ScZrSnC (space group P6̄m2, hexagonal) by AM05 → electronic DOS in a window of about ±0.4 eV centered on the Fermi energy 0.360 states/eV per atom
Fe₂Pd₆Au (space group Fmmm, orthorhombic), neutral point defect Hᵢ, supercell size: 27 atoms by r2SCAN+rVV10 → electronic DOS in a window of about ±0.4 eV centered on the Fermi energy 0.615 states/eV per atom, spin polarization P close to the Fermi level -52.26 %, cell spin magnetic moment 25.28 μB, largest atomic spin magnetic moment 3.498 μB
Ca₃In₁₂Sn (space group P4/mmm, tetragonal), point defect Mg_{In} (site 3 of 5), 1 out of 24 by optB88-vdW → electronic DOS in a window of about ±0.4 eV centered on the Fermi energy 0.489 states/eV per atom
ordered Nb₃Se₀.₅S₀.₅ (space group Pm3̄, cubic) by GFN1-xTB (tight binding) → electronic DOS in a window of about ±0.4 eV centered on the Fermi energy 2.530 states/eV per atom, enthalpy of mixing ΔH_mix from the Pm3̄n end members Nb₃S and Nb₃Se -4.557 meV atom⁻¹
Hf₂PdAg₃ (space group P4mm, tetragonal), neutral point defect Ag_{Hf} (next to 9 Ag and 1 Pd), supercell size: 24 atoms by optPBE-vdW → electronic DOS in a window of about ±0.4 eV centered on the Fermi energy 0.440 states/eV per atom
TaMo₄Se₁₀ (space group P1, triclinic), point defect W_{Mo} (site 3 of 4), 1 out of 8 by DFT-LDA → electronic DOS in a window of about ±0.4 eV centered on the Fermi energy 0.373 states/eV per atom
MoCrC₂ (space group P3̄m1, trigonal), neutral point defect V_{C} (site 1 of 2), supercell size: 32 atoms by r2SCAN+rVV10 → electronic DOS in a window of about ±0.4 eV centered on the Fermi energy 0.505 states/eV per atom
La₅Rh₂Ge (space group Fmmm, orthorhombic), neutral point defect La_{Rh}, supercell size: 32 atoms by r²SCAN → electronic DOS in a window of about ±0.4 eV centered on the Fermi energy 0.923 states/eV per atom
IrCoNi₄Al₆ (space group I4mm, tetragonal), neutral point defect Co_{Ni} (site 1 of 4), supercell size: 24 atoms by r²SCAN → electronic DOS in a window of about ±0.4 eV centered on the Fermi energy 0.392 states/eV per atom, spin polarization P close to the Fermi level -4.06 %, cell spin magnetic moment 3.37 μB, largest atomic spin magnetic moment 0.956 μB
ordered YNi₄Si₀.₅Ge₀.₅ (space group Immm, orthorhombic) by GGA-PBEsol → electronic DOS in a window of about ±0.4 eV centered on the Fermi energy 0.647 states/eV per atom, enthalpy of mixing ΔH_mix from the Cmmm end members YNi₄Si and YNi₄Ge -0.068 meV atom⁻¹
Y₃Rh₃In₂ (space group P6₃/mcm, hexagonal), neutral point defect In_{Rh}, supercell size: 32 atoms by r²SCAN → electronic DOS in a window of about ±0.4 eV centered on the Fermi energy 0.606 states/eV per atom
MgScPdNi (space group F4̄3m, cubic), neutral point defect V_{Mg}, supercell size: 32 atoms by HSE → electronic DOS in a window of about ±0.4 eV centered on the Fermi energy 0.489 states/eV per atom
Sr2RuNiSi2 (space group P-4m2) by HSE → electronic DOS in a window of about ±0.4 eV centered on the Fermi energy 0.409 states/eV per atom
Sr₃Cu₂Ga₇ (space group C2/m, monoclinic), point defect Zn_{Cu}, 1 out of 6 by r²SCAN → electronic DOS in a window of about ±0.4 eV centered on the Fermi energy 0.347 states/eV per atom
MgLaAu₄Zn₂ (space group R3̄m, rhombohedral), neutral point defect V_{Mg}, supercell size: 32 atoms by GGA-PBEsol → electronic DOS in a window of about ±0.4 eV centered on the Fermi energy 0.430 states/eV per atom
CaNiSi₂ (space group C2/c, monoclinic) by r²SCAN → electronic DOS in a window of about ±0.4 eV centered on the Fermi energy 0.388 states/eV per atom
SrCa₂Ir (space group Cmcm, orthorhombic) by DFT-LDA → electronic DOS in a window of about ±0.4 eV centered on the Fermi energy 0.506 states/eV per atom
Ti₂Nb₂CN₃ (space group P4/mmm, tetragonal), neutral point defect Nb_{Ti} (next to 6 N), supercell size: 32 atoms by HSE → electronic DOS in a window of about ±0.4 eV centered on the Fermi energy 0.357 states/eV per atom
Pd7Cu4In (space group P-1), neutral Pd vacancy (site 2 of 4), 24-atom cell by HSEsol → electronic DOS in a window of about ±0.4 eV centered on the Fermi energy 0.274 states/eV per atom
Mo₂NiAl₉ (space group P1, triclinic), neutral point defect V_{Al} (site 5 of 5), supercell size: 36 atoms by r²SCAN (remark: doubtful: the average over energy may be far from the value at the Fermi level itself, and can even change the other way) → electronic DOS in a window of about ±0.4 eV centered on the Fermi energy 0.528 states/eV per atom
ordered Hf₀.₅Zr₀.₅Zn₂ (space group F4̄3m, cubic), neutral point defect Zn_{Zr}, supercell size: 24 atoms by GGA-PBEsol → electronic DOS in a window of about ±0.4 eV centered on the Fermi energy 0.743 states/eV per atom
SrNb₇O₉ (space group P4/mmm, tetragonal), neutral point defect V_{Nb} (site 2 of 3), supercell size: 34 atoms by MS1 → electronic DOS in a window of about ±0.4 eV centered on the Fermi energy 0.209 states/eV per atom
HfRhPtAl (space group I4̄m2, tetragonal), point defect Si_{Al}, 1 out of 8 by OFR2 → electronic DOS in a window of about ±0.4 eV centered on the Fermi energy 0.459 states/eV per atom
Pt₂Au₄GaSn₅ (space group P1, triclinic), near pair by r²SCAN → electronic DOS in a window of about ±0.4 eV centered on the Fermi energy 0.352 states/eV per atom, pair binding energy (negative = bound) -0.100 eV
Ba₂Ir₂BGe₂ (space group C2/m, monoclinic) by rev-vdW-DF2 → electronic DOS in a window of about ±0.4 eV centered on the Fermi energy 0.376 states/eV per atom
CaF2-type PtAl₂ by optB86b-vdW → electronic DOS in a window of about ±0.4 eV centered on the Fermi energy 0.388 states/eV per atom
GaB3N2P2 (space group Cm), In substituting for Ga (3-fold site), 1 in 4 by BEEF-vdW → electronic DOS in a window of about ±0.4 eV centered on the Fermi energy 0.102 states/eV per atom
G-phase Ti₆Ni₇Al₁₆ by OFR2 → electronic DOS in a window of about ±0.4 eV centered on the Fermi energy 0.409 states/eV per atom
Ba₃Al₅ (space group P6₃/mmc, hexagonal), point defect In_{Al} (3-fold site), 1 out of 20 by rVV10 → electronic DOS in a window of about ±0.4 eV centered on the Fermi energy 0.507 states/eV per atom
V₂Ta₃Nb₂C₇ (space group R3m, rhombohedral), point defect O_{C} (site 3 of 7), dopant: O, 4.76% by r²SCAN → electronic DOS in a window of about ±0.4 eV centered on the Fermi energy 0.369 states/eV per atom
Co₃Ni₅Ge₈ (space group Pm, monoclinic) by HSE → electronic DOS in a window of about ±0.4 eV centered on the Fermi energy 0.229 states/eV per atom
YSc₂GaN (space group P4/mmm, tetragonal), neutral point defect Y_{Sc}, supercell size: 30 atoms by rMS-RPBEl → electronic DOS in a window of about ±0.4 eV centered on the Fermi energy 0.447 states/eV per atom